First-principles data

## monoclinic hafnia (#14), O–Zr complex (O_i–Zr_Hf), charge +1, spin 1/2, about C1 symmetry, nucleus: Hf with 8 O at 2.04 to 2.78 Å, 2.78 Å from the atom with the most spin
PBEsol on HSE06 geometries results
remark: this charge is never the stable one; the isotropic part lacks core polarization
A_iso(¹⁷⁷Hf): 6.41 MHz
¹⁷⁷Hf anisotropic hyperfine parameter b (A∥ = a + 2b): 2.43 MHz